DFT results

DFT (PBEsol) run on Ta3VW4 (110) (#123), 4.5 Å film (remark: doubtful) finished: density of states within about 0.2 eV of the Fermi energy = 1.189 states/eV per atom